Simulation summary

AlSb (F-43m), (110) surface, 4.4 Å film | DFT (PBEsol) | electron affinity χ: 3.81 eV; vs observed: electron affinity 3.65 eV (single crystal, (110) face, photoelectric threshold minus gap)
Al2Ga3P5(11-20) slab (R3m, no. 160), film thickness 7.8 Å | optB88-vdW | electron affinity χ: 4.23 eV
Cd3STe2(1 0 0) slab (I-4m2, no. 119), film thickness 6.8 Å | DFT (PBEsol) | electron affinity χ: 4.18 eV
AlGa2InS6 (Cm, no. 8), nanosheet, 2-layer stack | revPBE+D3(BJ) (remark: doubtful) | electron affinity χ: 5.17 eV
Cl6CsKSn(1 1 0) slab (F-43m, no. 216), film thickness 3.7 Å | WC | electron affinity χ: 4.11 eV
Ge3H, nanosheet | PBE+D2 | electron affinity χ: 4.01 eV
ClHLi2(11-20) slab (R-3m, no. 166), film thickness 11.6 Å | r2SCAN meta-GGA | electron affinity χ: 1.41 eV
Mg2SSe6Si (R3, no. 146), nanosheet, 2-layer stack | DFT-LDA (remark: doubtful) | electron affinity χ: 5.27 eV
SnSiO4 (Pmn21), (100) surface, 8.9 Å film | DFT (PBEsol) | electron affinity χ: 5.89 eV
indium(I) iodide, thin film exposing the (001) face, ca. 12 Å thick | RPBE+D3 | electron affinity χ: 3.27 eV
hafnium oxide(0 0 1) slab (Pbca, no. 61), film thickness 5.0 Å | MS2 | electron affinity χ: 4.00 eV; vs observed: HfO2 (phase not stated): electron affinity 2.5 eV
cesium hexafluoroantimonate(11-20) slab (R-3, no. 148), film thickness 3.8 Å | r2SCAN+D3(BJ) | electron affinity χ: 3.31 eV
AlGaN2(11-20) slab (P3m1, no. 156), film thickness 9.4 Å | PBE+D3(BJ) | electron affinity χ: 3.45 eV
β-thorium tetrachloride(1 1 0) slab, film thickness 17.9 Å | rev-vdW-DF2 | electron affinity χ: 4.67 eV
STeZn2(11-20) slab (R3m, no. 160), film thickness 6.2 Å | DFT (PBE) | electron affinity χ: 3.68 eV
Mg2N4SiSn(1 0 0) slab (I-4, no. 82), film thickness 11.8 Å | DFT (PBEsol) | electron affinity χ: 5.08 eV
wurtzite ZnS (P63mc), (10-10) surface, 10.0 Å film | HSE06@PBE | electron affinity χ: 3.49 eV; vs observed: ZnS (cubic, F-43m): electron affinity 3.9 eV (298 K)
chalcopyrite-type copper indium telluride(1 1 0) slab, film thickness 4.3 Å | HSE06 hybrid DFT | electron affinity χ: 3.50 eV
delafossite LaCuO2 (R-3m), (11-20) surface, 3.9 Å film | DFT (PBE) | electron affinity χ: 1.83 eV
AlGa2Sb3(0 1 0) slab (Imm2, no. 44), film thickness 13.0 Å | PBE+D3 | electron affinity χ: 4.04 eV
NaCl-type cesium iodide(1 1 0) slab, film thickness 13.9 Å | DFT (PBE) | electron affinity χ: 1.70 eV; vs observed: CsI (Pm-3m): electron affinity 0.1 eV
α-gallium oxide(0001) slab, film thickness 9.0 Å | PBEsol+D3 | electron affinity χ: 3.89 eV; vs observed: Ga2O3 (β): electron affinity 4 eV (bulk)
MoS6W2, nanosheet | r2SCAN meta-GGA | electron affinity χ: 4.19 eV
β-gallium selenide (P6_3/mmc, no. 194), nanosheet, 1 monolayer | PBE+D3(BJ) | electron affinity χ: 3.80 eV; vs observed: GaSe (phase not stated): electron affinity 3.35 eV